Computed values

Zr2SiSe6 (P21/c) / r2SCAN+rVV10 / ρ 4.87 g/cm³ / formation energy ΔEcp relative to the most competing phases 6 meV/atom / E_coh 4.87 eV/atom
monoclinic AlHTe (P2₁/c) / r2SCAN+rVV10 / ρ 4.18 g/cm³ / formation energy ΔEcp relative to the most competing phases 5 meV/atom / E_coh 3.18 eV/atom
monoclinic SrZrO₃ (P2₁/c) / r2SCAN / ρ 4.92 g/cm³ / E_coh 6.67 eV/atom; vs measured: SrZrO3 (Pnma): density 5.48 g/cm³
orthorhombic SiSe₂ (Ibam) / r2SCAN / ρ 3.37 g/cm³ / E_coh 3.76 eV/atom; vs measured: density 3.65 g/cm³; SiSe2 (phase not stated): cohesive energy 3.61 eV per atom (heats of formation)